Calculated properties

[DFT-PBEsol] 1L SiSe (SnS-type) with a neutral 180° domain wall, starting geometry with the wall between two rows, 2 walls in 10 unit cells (remark: not checked against measurements; the gap closes, so it's sensitive to the k-mesh; the wall may be at a saddle, and functionals differ widely): domain-wall energy per unit length (negative when stripes are favoured) = 59.63 meV/Å
[DFT (LDA)] 1L GeSe (SnS-type) with a neutral 180° domain wall, at +2% strain along the armchair axis with the other axis held, started between two rows, two walls per 6 cells (remark: not checked against measurements; the wall may be at a saddle, and functionals differ widely): domain-wall energy per unit length (negative when stripes are favoured) = 38.03 meV/Å, max. polar off-centering between DWs divided by the monodomain value = 0.38
[DFT (LDA)] charge-neutral 180° domain wall in single-layer SnGeS2 of the SnS type, Ge and S above and Sn and S below, started on a row with a lower metal, two walls per 6 cells (remark: not checked against measurements; the wall may be at a saddle, and functionals differ widely): domain-wall energy per unit length (negative when stripes are favoured) = 40.18 meV/Å, max. polar off-centering between DWs divided by the monodomain value = 0.98